| Formula | Symmetry | Case | Theory | Remark | Top optical phonon [cm-1] |
|---|---|---|---|---|---|
| HgZnSeTe | R3m | +2% uniaxial strain along [11-20] | vdW-DF-cx | without LO-TO splitting | 208 |
| tin triphosphide | R-3m | +4.5% uniaxial strain parallel to [0001] | DFT-PBEsol | without LO-TO splitting | 392 |